{"formula": "hexagonal ordered TiSi0.5Ge0.5", "sg": "#187", "case": "(010)-oriented surface, slab thickness = 5.2 Å", "xc": "optB88-vdW", "remark": "doubtful: it includes the strain energy of another functional's geometry", "specific surface energy [J/m²]": 1.87}
{"formula": "CuPt-type In0.5Ga0.5P", "case": "(11-20)-oriented surface, slab thickness = 6.0 Å", "xc": "PET-OMat-S (machine-learned potential)", "specific surface energy [J/m²]": 0.64}
{"formula": "orthorhombic Al3Ni2Pt", "sg": "#65", "case": "(010)-oriented surface, slab thickness = 18.5 Å", "xc": "DFT-PBE", "WF [eV]": 4.90}
{"formula": "trigonal Te", "observed": "band gap 0.33 eV (hexagonal)", "xc": "revTPSS", "remark": "doubtful: so small a gap may close between the k-points", "theoretical Eg [eV]": 0.05}
{"formula": "trigonal GaIn2SbAs2", "sg": "#156", "case": "(11-20)-oriented surface, slab thickness = 6.6 Å", "xc": "DFT-PBE", "average distance from each atom to its closest neighbor [angstrom]": 2.608, "film thickness t from the outermost nuclear positions [angstrom]": 4.929, "shortest interatomic distance [angstrom]": 2.462}
{"formula": "wurtzite SiC", "case": "(10-10)-oriented surface, 16.0-Å-thick slab passivated with hydrogen", "xc": "WC", "IP [eV]": 4.88}
{"formula": "hexagonal RhMo", "sg": "#187", "case": "(11-20)-oriented surface, slab thickness = 6.9 Å", "xc": "DFT-PBEsol", "specific surface energy [J/m²]": 3.10}
{"formula": "tetragonal AlScYLaO6", "sg": "#82", "xc": "LAK", "remark": "doubtful: it includes the strain energy of another functional's geometry", "energy of mixing ΔE_mix (reference states: LaYAl2O6 and LaYSc2O6, both in space group I-42m) [meV atom⁻¹]": -1.267}
{"formula": "rhombohedral AlFe2BiO6", "sg": "#146", "xc": "DFT-r2SCAN", "theoretical widest DOS gap near the Fermi level EF [eV]": 1.297, "theoretical highest occupied to lowest unoccupied eigenvalue gap [eV]": 1.297}
{"formula": "hexagonal close-packed Lu", "case": "(0001)-oriented surface, slab thickness = 16.4 Å", "xc": "revPBE", "average DOS within approximately ±0.2 eV of the Fermi level [states/eV per atom]": 2.172}
{"formula": "Al", "sg": "Fm-3m", "case": "(111) surface, 9.2 Å film", "xc": "DFT (LDA)", "average DOS within approximately ±0.2 eV of the Fermi level [states/eV per atom]": 0.457}
{"formula": "monoclinic Al3NPSb", "sg": "#8", "case": "(010)-oriented surface, slab thickness = 3.6 Å", "xc": "DFT-r2SCAN", "average distance from each atom to its closest neighbor [angstrom]": 2.024, "film thickness t from the outermost nuclear positions [angstrom]": 3.505, "shortest interatomic distance [angstrom]": 1.801}
{"formula": "WMoS2Te2", "sg": "P-6m2", "case": "Ta substituting for Mo, 1 in 4", "xc": "DFT (LDA)", "remark": "doubtful: it includes the strain energy of another functional's geometry", "energy of substitution [eV]": -1.26}
{"formula": "SnSi2CGe2", "sg": "P3m1", "case": "Bi substituting for Ge (3-fold site), under -2% of biaxial strain in the (0001) plane (on the ordered crystal's own axes), 1 in 8", "xc": "DFT-PBEsol", "unit-cell edge length a [angstrom]": 3.716, "lattice parameter c [angstrom]": 9.576, "average distance from the dopant site to its 3 nearest neighbors [angstrom]": 2.567, "atomic volume change ΔΩ/Ω0 [%]": 1.820}
{"formula": "monoclinic La2O2Se", "sg": "#12", "case": "neutral La vacancy (V_{La}), in-plane strain: +1% biaxial, plane: (10-10), cell size: 30 atoms, μi = μi(pure element)", "xc": "MACE-MPA-0+D3(BJ) (machine-learned potential)", "formation energy [eV]": 9.12}
{"formula": "trigonal ordered CdSe0.375S0.125Te0.5", "sg": "#156", "xc": "DFT-PBE", "remark": "doubtful: the gap is so narrow that the bands may be inverted", "hole conductivity effective mass (directional harmonic mean) [m₀]": 0.128}